Crystal & Symmetry & System & Method & Remark & Result \\
\hline
La$_{2}$SiO$_{5}$ & No. 14 & vanadium replacing Si, 1/4 substitution & DFT (r2SCAN) & - & substitution energy 1.80 eV \\
YGaAl2N4 & Pm & Ge substituting for Ga, 1 in 4 & hybrid DFT (HSE06) & - & substitution energy 2.26 eV \\
YFe$_{4}$Ge$_{2}$ & - & thin film exposing the (100) face, ~7 Å thick, outermost Ge replaced by Si & DFT (r2SCAN) & doubtful & work function 4.51 eV \\
La$_{2}$FePdO$_{6}$ (11$\bar{2}$0) & No. 148 & 5.6 Å thick & DFT (r2SCAN) & not the ground state & mean distance to the nearest neighbour 1.980 Å; distance between the film's outermost nuclei 4.776 Å; shortest distance between two atoms 1.756 Å \\
CaAgCuSi2 & I-4m2 & (100) surface, 8.2 Å film & r2SCAN+rVV10+SOC & - & surface energy 1.36 J/m² \\
Sc3InAl2N6 & Pmmm & neutral N interstitial, 48-atom cell & DFT-PBEsol & - & largest shift of a host atom 0.728 Å \\
HgZn5S3Te3 & P3m1 & In substituting for Zn (site 1 of 5), 1 in 15 & Hartree-Fock & - & net spin moment of the cell 1 μB; largest spin moment on one atom 0.446 μB \\
CuGa$_{3}$As$_{2}$Se$_{2}$ & No. 115 & point defect Ge$_{\mathrm{As}}$, 1/8 substitution & DFT (r2SCAN) & - & lattice constant a 3.975 Å; lattice constant c 11.31 Å; mean distance from the doped site to its 4 nearest neighbours 2.399 Å; change in volume per atom 0.181 % \\
MnFe$_{2}$Ga (0 1 0) & No. 71 & 6.0 Å thick & DFT (LDA) & - & magnetic moment 1.58 μB per atom \\
LaPd6Bi & P4/mmm & Sn substituting for Bi, 1 in 4 & BLYP & - & density of states within about 0.4 eV of the Fermi level 0.349 states/eV per atom \\
Cs$_{3}$KAu$_{4}$ & No. 229 & - & AM05 & doubtful: the gap is so narrow that the bands may be inverted & hole mass (harmonic mean over directions) 0.171 m_e \\
CaY$_{2}$Au$_{2}$AgIn$_{3}$ & No. 44 & - & PET-MAD-S 1.6 (machine-learned potential) & - & volume 23.1 Å³ per atom \\
NiPtO$_{3}$ & No. 148 & point defect F$_{\mathrm{O}}$, 1/24 substitution & r2SCAN0 & not the ground state & largest spin moment on one atom 1.768 μB \\
Nb$_{4}$AlC$_{2}$P (11$\bar{2}$0) & No. 187 & 7.9 Å thick & DFT (r2SCAN) & - & density of states within about 0.2 eV of the Fermi level 0.635 states/eV per atom \\
LaZnAl (1 1 0) & No. 12 & 7.9 Å thick & DFT (r2SCAN) & - & mean distance to the nearest neighbour 2.714 Å; distance between the film's outermost nuclei 6.447 Å; shortest distance between two atoms 2.490 Å \\
MgPb$_{3}$S$_{4}$ (11$\bar{2}$0) & No. 166 & 10.1 Å thick & PET-MAD-S 1.6 (machine-learned potential) & - & surface energy 0.49 J/m² \\
Hf$_{2}$Ta$_{2}$C$_{3}$ (11$\bar{2}$0) & No. 160 & 6.4 Å thick & BEEF-vdW & - & density of states within about 0.2 eV of the Fermi level 0.591 states/eV per atom \\
Zr$_{4}$C$_{2}$SbS & No. 187 & neutral point defect V$_{\mathrm{S}}$, 32-atom supercell, elemental reference states & MACE-MPA-0 (machine-learned potential) & - & formation energy 3.98 eV \\
Nb$_{4}$B$_{2}$SnGe (11$\bar{2}$0) & No. 187 & 8.2 Å thick & DFT-PBEsol & - & density of states within about 0.2 eV of the Fermi level 0.527 states/eV per atom \\
BaAgF$_{5}$ (0 1 0) & No. 2 & 13.5 Å thick & r2SCAN+D3(BJ)-ATM & - & calculated smallest direct gap 1.698 eV \\
Nb2CrRuN2 & P4mm & (110) surface, 6.4 Å film & hybrid DFT (HSE06) & - & work function 3.74 eV \\
Cu$_{2}$MoCl$_{6}$ & - & neutral point defect V$_{\mathrm{Cl}}$ in a sheet, 36 atoms per supercell & DFT (r2SCAN) & - & net spin moment of the cell 9 μB; largest spin moment on one atom 1.962 μB \\
TiSe & - & (11-20) film, about 8 Å thick, with S for the outermost Se & hybrid DFT (HSE06) & - & work function 3.32 eV \\
MnNi3Te2Se2 & Cmm2 & - & DFT (r2SCAN) & - & volume 20.6 Å³ per atom \\
Mn$_{2}$Co$_{3}$Si (0 1 0) & No. 65 & 11.9 Å thick & hybrid DFT (HSE06) & doubtful: it includes the strain energy of another functional's geometry & surface energy 1.89 J/m² \\
Hf$_{6}$Zr$_{2}$Mn & No. 189 & neutral point defect Hf$_{\mathrm{Zr}}$, 27-atom supercell, elemental reference states & hybrid DFT (HSE06) & doubtful: it includes the strain energy of another functional's geometry & formation energy -0.01 eV \\
LiTaIrAl (1 1 0) & No. 216 & 6.5 Å thick & HISS & - & calculated band gap 0.00 eV \\
Rh3AuZn4 & Pmmm & Ni substituting for Zn (next to 4 Au and 4 Rh), 1 in 16 & hybrid DFT (HSE06) & - & substitution energy 1.52 eV \\
Mg2PbMnO6 & R3 & Sb substituting for Mg (site 1 of 2), 1 in 8 & LDA+U & - & net spin moment of the cell 13 μB; largest spin moment on one atom 3.339 μB \\
Ni2AuSn4 & R-3m & (10-11) surface, 10.9 Å film & SG4 & - & calculated band gap 0.00 eV \\
Y$_{3}$InO & No. 194 & - & DFT-PBEsol & - & elastic constant C33 151.1 GPa; elastic constant C44 44.06 GPa; Poisson's ratio (Hill average) 0.235 \\
PdAl$_{2}$ & No. 225 & point defect Li$_{\mathrm{Pd}}$, 1/8 substitution & WC & doubtful: it includes the strain energy of another functional's geometry & substitution energy 2.61 eV \\